{"formula": "TlBiFeO3Br", "sg": "P4/nmm, tetragonal", "xc": "r2SCAN+U+rVV10", "theoretical least direct gap [eV]": 2.10}
{"formula": "sodium silver oxide (Na3AgO2)", "sg": "Ibam, orthorhombic", "xc": "hybrid DFT (HSE06)", "net moment [μB per atom]": 0.00}
{"formula": "Y3SiTe6", "sg": "P2/m", "xc": "diffusion Monte Carlo on cohesion (with LDA's fixed nodes, against r2SCAN+rVV10)", "correction by diffusion Monte Carlo to the cohesive energy [eV per atom]": -0.01}
{"formula": "W3CoB", "sg": "Cmcm", "xc": "DFT (r2SCAN)", "density [g/cm³]": 15.70, "energy above competing phases [meV/atom]": 307, "cohesive energy [eV/atom]": 6.88, "states at Fermi level [per eV per atom]": 0.53}